First-principles data

| Compound | Space group | Case | Method | Calculated gap between filled and empty levels [eV] |
|---|---|---|---|---|
| rhombohedral Pb4SnSe5 | R-3m, no. 166 | antimony replacing lead (site 1 of 2), 8.33% Sb | SCAN | 0.000 |